DFT results

| Crystal | Case | Method | Shortest bond length Si-O [Å] | Longest bond length Si-O [Å] | Shortest bond length Si-C [Å] | Longest bond length Si-C [Å] | Height above the adsorbate-free surface's top heavy atom [Å] |
|---|---|---|---|---|---|---|---|
| low-cristobalite SiO2 (101) facet terminated by single silanols at 4.9/nm² | Si atom (in a molecule with no bond to the surface; bonded to 2 O and 2 C) of intact adsorbed SiMe2(OMe)2, coverage 0.61 per nm² | r2SCAN+rVV10 | 1.65 | 1.66 | 1.84 | 1.86 | 2.2 |